Computed values

Mn3O5(OH) (Cm) by r2SCAN => volume 9 A^3/atom
Gd3BiO3 (C2/m) by r2SCAN => elongation of the Wulff polyhedron 1.02, degree of flatness of the equilibrium particle shape 1.15, area fraction of the dominant facet family in the Wulff shape 42 %, weighted surface energy γ̄ (Wulff shape) 0.771 J m-2, formation energy at a particle size of 5 nm -2.836 eV atom⁻¹, ECS sphericity 0.90
(010) AgGa7Si8O28 surface (P1) by r2SCAN (remark: may be polar) => specific surface energy 1.1 J m-2
Sc4GeTe3 (Pm-3m) by r2SCAN+rVV10 => volume 24 A^3/atom
La3ScO (Pm-3m) by r2SCAN+rVV10 => elongation of the Wulff polyhedron 1, degree of flatness of the equilibrium particle shape 1, area fraction of the dominant facet family in the Wulff shape 45 %, weighted surface energy γ̄ (Wulff shape) 1.136 J m-2, formation energy at a particle size of 5 nm -1.014 eV atom⁻¹, ECS sphericity 0.95
(001) Nb12O29 surface (C2/m) by r2SCAN => work function Φ 3.3 eV
Y3InO (Pm-3m), (110) surface by r2SCAN => work function Φ 3.1 eV
ZnBe2S3 (Cc) by r2SCAN+rVV10 => shear modulus 55 GPa, elastic modulus (E) 139 GPa
ZrTi3In2N2 (P3m1) by r2SCANh => volume 15 A^3/atom
(111) orthorhombic molybdenum monoboride surface by r2SCAN (remark: on (111), next to B and Mo, at a higher saddle than the lowest, with the bond at 1.91 Å) => N2 dissociation TS energy (r2SCAN) 0.80 eV
Ag3BiTe4 (P2/m) by r2SCAN+rVV10 => D_calc 7.50 g cm⁻³, decomposition energy (negative if stable) 73 meV per atom, E_coh 2.79 eV atom⁻¹, D(EF) 0.04 per eV per atom
LaHfN2 (R-3m) by r2SCAN => D_calc 10.02 g cm⁻³, decomposition energy (negative if stable) -10 meV per atom, E_coh 6.74 eV atom⁻¹, D(EF) 0.27 per eV per atom
Ba3Zr2O7 (I4/mmm) by r2SCAN => bulk elastic modulus 130 GPa
(001) Sb3Te2S2 surface (C2/m) by r2SCAN+rVV10 (remark: perhaps lowered by a distortion) => specific surface energy 0.2 J m-2
NbMn3Pd12 (P4/mmm) by r2SCAN => shear modulus 69 GPa, elastic modulus (E) 183 GPa
Fe6AlGe (P4/mmm), (312) surface by r2SCAN => work function Φ 4.2 eV
BaGaGe (P63/mmc) by r2SCAN+rVV10 => shear modulus 38 GPa, elastic modulus (E) 91 GPa
CdZn2Te3 (Cc) by r2SCAN+rVV10, without spin-orbit coupling, at 300 K => electron DOS mass 0.11 m_0, density of states effective mass of holes mdh 1.35 m_0
SiNCl (Pca21) by G0W0@r2SCAN => calculated minimum direct gap minus fundamental gap from G0W0, excluding exciton binding 0.00 eV
CeMn2Ge4O12 (P4/nbm), interstitial Ni by r2SCAN+U => lattice volume expansion due to a single nickel interstitial 20.5 Å³, difference in total cell magnetic moment (with minus without one interstitial Ni atom) 4 μ_B
terbium phosphate (P21/c) by the study of doping limits (r2SCAN, against HSE06's band edges) => EC − EF at the n-type doping limit 1.99 eV, lowest Fermi level attainable by p-type doping, referenced to the VBM 1.31 eV, min(n-type doping limit below CBM, p-type doping limit above VBM) 1.31 eV
black dioptase (copper metasilicate) (R-3) by r2SCAN+U+rVV10 => max. atomic moment 0.71 μ_B, saturation magnetization 0.00 T, E(lowest non-FM order) − E(FM) -14 meV per magnetic atom
MnGaSn (P4/nmm) by r2SCAN => elongation of the Wulff polyhedron 1, degree of flatness of the equilibrium particle shape 1.08, area fraction of the dominant facet family in the Wulff shape 50 %, weighted surface energy γ̄ (Wulff shape) 0.85 J m-2, formation energy at a particle size of 5 nm 0.048 eV atom⁻¹, ECS sphericity 0.93
HfSbTe (Immm) by HSE06 => calculated Eg 0.0 eV
Y6Bi17NiO36 (P1) by r2SCAN => D_calc 7.65 g cm⁻³
Ca3In2Cl8 (C2/m) by r2SCAN+rVV10 => volume 31 A^3/atom
Ni3B (Pnma), (010) surface, no spin by r2SCAN => specific surface energy 2.7 J m-2
Ni2AuSn4 (R-3m) by r2SCAN+rVV10 => volume 19 A^3/atom
Sc4HfN5 (R-3m) by r2SCAN => magnetization M 0.0 Bohr magnetons per atom
(100) Nd3ZnN surface (Pm-3m) by RPBE => DFT-RPBE adsorption energy Ead of molecularly adsorbed H2 -0.10 eV
NiCu47Sn16 (Cm) by r2SCAN => D_calc 9.16 g cm⁻³, decomposition energy (negative if stable) 32 meV per atom, E_coh 3.72 eV atom⁻¹, D(EF) 0.27 per eV per atom
CuCd2GaTe4 (I-42m), temperature: 300, doping: 20 by a constant relaxation time in r2SCAN with spin-orbit coupling => thermopower at 300 K for electron doping of 10²⁰ cm⁻³ within the constant scattering time approximation -55 uV/K, p-type Seebeck coefficient S (CRTA, p = 10²⁰ cm⁻³, T = 300 K) 112 uV/K